Q: What does PET-MAD-S 1.6 (machine-learned potential) give for SrPdAuSi2 (100) (space group I-4m2) (4.3 Å thin film)?
A: The surface energy γ is 0.9 J/m².

Q: What does HSE06 give for HfPdCu (110) (space group P4/mmm) (4.7 Å thin film) (remark: doubtful: it includes the strain energy of another functional's geometry)?
A: The surface energy γ is 1.6 J/m².

Q: What does HSE06 give for Fe5B2 (100) (space group Cmmm) (5.8 Å thin film) (remark: doubtful: it includes the strain energy of another functional's geometry)?
A: The surface energy γ is 2.7 J/m².

Q: What does PBEsol give for ordered Ga0.8Al0.2As (100) (space group I-4) (13.5 Å thin film)?
A: The surface energy γ is 1.0 J/m².

Task: estimate the PET-OMAD-S (machine-learned potential) result for KAs (001) (space group P212121) (11.5 Å thin film).
Answer: surface energy γ 0.2 J/m²

Q: What does r2SCAN give for the (110) surface of Cs2RbScF6 (space group Fm-3m) (9.9 Å film)?
A: The surface energy γ is 0.3 J/m².

Q: What does r2SCAN-L give for Sn2HgBi2 (100) (space group P-1) (8.8 Å thin film) (remark: doubtful: it includes the strain energy of another functional's geometry)?
A: The surface energy γ is 0.2 J/m².

Q: What does SCAN+rVV10 give for CaBiO2Cl (110) (space group P21/m) (10.2 Å thin film) (remark: doubtful: it includes the strain energy of another functional's geometry)?
A: The surface energy γ is 0.6 J/m².

Task: estimate the EAM (force field) result for TiMo (010) (space group Pmmn) (7.9 Å thin film).
Answer: surface energy γ 2.0 J/m²

Task: estimate the r2SCAN result for Ta8Nb (110) (space group I4/mmm) (20.9 Å thin film).
Answer: surface energy γ 2.6 J/m²

Task: estimate the PET-OMat-S (machine-learned potential) result for the (100) surface of NaCa3Bi2H (space group Immm) (11.5 Å film).
Answer: surface energy γ 0.7 J/m²

Q: What does HSE06 give for the (11-20) surface of LaZnSi (space group P-6m2) (23.0 Å film) (remark: doubtful: it includes the strain energy of another functional's geometry)?
A: The surface energy γ is 1.3 J/m².

Q: What does BEEF-vdW give for Sb4Te3 (11-20) (space group R-3m) (10.8 Å thin film)?
A: The surface energy γ is 0.5 J/m².

Task: estimate the PET-OMat-S (machine-learned potential) result for ordered GaP0.5Sb0.5 (110) (space group I-42d) (12.3 Å thin film).
Answer: surface energy γ 0.5 J/m²

Q: What does PET-OMat-S (machine-learned potential) give for the (100) surface of UAsTe (space group P4/nmm) (8.1 Å film)?
A: The surface energy γ is 0.8 J/m².

Q: What does HSE06 give for Ca2CdAsSb (100) (space group Cmc21) (8.8 Å thin film)?
A: The surface energy γ is 0.8 J/m².

Task: estimate the HSE06 result for the (010) surface of Rb3LaCl6 (space group C2/m) (16.0 Å film).
Answer: surface energy γ 0.1 J/m²

Q: What does MACE-MPA-0 (machine-learned potential) give for Ca2Au3Al4Si2 (110) (space group Cmmm) (4.1 Å thin film)?
A: The surface energy γ is 0.9 J/m².

Task: estimate the HSE06 result for Zr6Al2P (10-10) (space group P-62m) (13.0 Å thin film) (remark: doubtful: it includes the strain energy of another functional's geometry).
Answer: surface energy γ 2.1 J/m²

Task: estimate the HSE06 result for Ag4Si (110) (space group P-421c) (7.7 Å thin film) (remark: doubtful: it includes the strain energy of another functional's geometry).
Answer: surface energy γ 0.9 J/m²

Task: estimate the PET-OMAD-S (machine-learned potential) result for RuIr4 (10-11) (space group R-3m) (9.3 Å thin film).
Answer: surface energy γ 3.1 J/m²

Q: What does r2SCAN give for ordered Hf0.75Ti0.25P (11-20) (space group P3m1) (5.4 Å thin film)?
A: The surface energy γ is 1.8 J/m².

Q: What does PET-OMat-S (machine-learned potential) give for Y2Zr2N3 (001) (space group C2/m) (5.5 Å thin film)?
A: The surface energy γ is 1.3 J/m².

Q: What does PBEsol give for the (110) surface of Mg2CdN2 (space group I4/mmm) (4.4 Å film)?
A: The surface energy γ is 0.7 J/m².

Task: estimate the r2SCAN result for La3Al2Sn2 (010) (space group Immm) (9.1 Å thin film).
Answer: surface energy γ 1.2 J/m²

Q: What does PET-OMAD-S (machine-learned potential) give for the (100) surface of Hf8Sn (space group I4/mmm) (18.9 Å film)?
A: The surface energy γ is 2.1 J/m².

Task: estimate the HSE06 result for MoRh2 (001) (space group Pnma) (12.3 Å thin film) (remark: doubtful: it includes the strain energy of another functional's geometry).
Answer: surface energy γ 3.0 J/m²

Task: estimate the PET-OMat-S (machine-learned potential) result for Sc3AsTe (100) (space group P21/m) (6.4 Å thin film).
Answer: surface energy γ 0.7 J/m²

Task: estimate the r2SCAN result for YIrBi (10-10) (space group P-62m) (19.7 Å thin film).
Answer: surface energy γ 1.0 J/m²

Task: estimate the r2SCAN result for the (110) surface of Y4ScCu5 (space group P4/mmm) (7.2 Å film).
Answer: surface energy γ 1.2 J/m²

Q: What does optB88-vdW give for GaAl2PAs2 (001) (space group Immm) (11.3 Å thin film) (remark: doubtful: it includes the strain energy of another functional's geometry)?
A: The surface energy γ is 0.8 J/m².

Q: What does PBEsol give for VHfTaC3 (100) (space group I4mm) (6.3 Å thin film)?
A: The surface energy γ is 3.4 J/m².